Simulation summary

1. PbCaLi2O4 (space group I-42m): LAK electron effective mass m* 0.59 m₀
2. Rh2SrGe2 (space group I4/mmm): DFT (r2SCAN) average DOS within approximately ±0.2 eV of the Fermi level 0.273 states/eV per atom
3. GeSiC2 (space group P-6m2), -1% uniaxial strain along [1-100]: PBE+D3 electron effective mass m* 0.50 m₀
4. Na2Rb (space group P-3m1): AM05 average DOS within approximately ±0.4 eV of the Fermi level 0.605 states/eV per atom
5. B1 MgO, -0.5% biaxial strain in the (001) plane: DFT-PBEsol longitudinal wave speed cL in a polycrystal 9.607 km/s, polycrystalline transverse sound velocity 5.953 km/s, Debye temperature ΘD from the average sound velocity 929.1 K [expt.: unstrained MgO (Fm-3m): transverse speed of sound = 6.041 km/s; unstrained MgO (periclase, Fm-3m): Debye temperature = 946 K (single crystal); unstrained MgO (rock salt, Fm-3m): longitudinal speed of sound = 9.709 km/s (293 K, Hill average of single-crystal constants, resonance)]
6. InNaO2 (space group R-3m), -2.25% uniaxial strain along [0001]: PBE+D3(BJ) (remark: doubtful) harmonic mean of the directional hole effective masses 1.528 m₀
7. Ca4SeO3 (space group Pm-3m): DFT (LDA) harmonic mean of the directional hole effective masses 0.508 m₀, modulus of rigidity (Hill average) 62.94 GPa, Young's modulus (Voigt–Reuss–Hill average) 153.4 GPa, maximum zone-centre phonon frequency ω_max of the modelled cell 430.0 cm^-1, Poisson's ratio (Hill) 0.219, longitudinal wave speed cL in a polycrystal 6.933 km/s
8. LiIO3 (space group P63): DFT (r2SCAN) (remark: doubtful: the cell isn't fully relaxed) calculated Eg (direct) 4.314 eV
9. ZrHfC (space group R3m): DFT-PBEsol average volume per atom 16.3 Å3/atom
10. zincblende ZnS, -3% biaxial strain in the (001) plane: DFT-PBEsol (remark: doubtful) average of the two in-plane principal stresses (tension taken as positive) -3.262 GPa
11. VH2 (space group Fm-3m), on the lattice of NbH2: DFT-PBEsol average nearest-neighbor distance 1.955 Å, average nearest-neighbor distance at the 8-coordinate V site 1.955 Å
12. Ca3PCl3 (space group Pm-3m), -1.5% biaxial strain in the (001) plane: HSE06@PBE calculated Eg (direct) 2.771 eV